HSE06 gives F on O's site in amorphous In-Ga oxide (In:Ga = 1:1) (mean over sites, Fermi level at the conduction band minimum, against ½F2 and ½O2) (remark: a learned potential made the glass; not checked against measurements; some sites trap no further electrons; some of its traps are shallow in r2SCAN, and may ionise in a larger cell) an E_f (q = -1) of 0.87 eV.